First-principles data

With SevenNet-0 (machine-learned potential), we obtain for Fe4Pt3Ag2 in No. 12 a Voigt–Reuss–Hill shear modulus of 35.55 GPa, a modulus of elasticity (Hill average) of 97.58 GPa, a ν (Hill average) of 0.372, a longitudinal acoustic velocity (polycrystalline average) of 3.677 km s⁻¹, a polycrystalline transverse sound velocity of 1.657 km s⁻¹ and an elastic Debye temperature θD of 227.7 K. With PET-OMat-S (machine-learned potential), we obtain for Hf6ZnAl5 in No. 65 a Voigt–Reuss–Hill shear modulus of 48.30 GPa, a modulus of elasticity (Hill average) of 125.2 GPa, a ν (Hill average) of 0.296, a longitudinal acoustic velocity (polycrystalline average) of 4.209 km s⁻¹, a polycrystalline transverse sound velocity of 2.266 km s⁻¹ and an elastic Debye temperature θD of 283.8 K. Calculations on Sc2SbTe in No. 59 with PET-OMAD-S (machine-learned potential) yield a Voigt–Reuss–Hill shear modulus of 38.12 GPa, a modulus of elasticity (Hill average) of 96.52 GPa, a ν (Hill average) of 0.266, a longitudinal acoustic velocity (polycrystalline average) of 4.608 km s⁻¹, a polycrystalline transverse sound velocity of 2.602 km s⁻¹ and an elastic Debye temperature θD of 294.6 K. Calculations on KLaI4 in No. 123 with hybrid DFT (HSE06) yield a Voigt–Reuss–Hill shear modulus of 8.13 GPa, a modulus of elasticity (Hill average) of 21.30 GPa, an elastic stiffness coefficient c11 of 37.55 GPa, an elastic stiffness coefficient c12 of 25.44 GPa, an elastic stiffness coefficient c13 of 6.93 GPa and an elastic stiffness coefficient c33 of 25.76 GPa.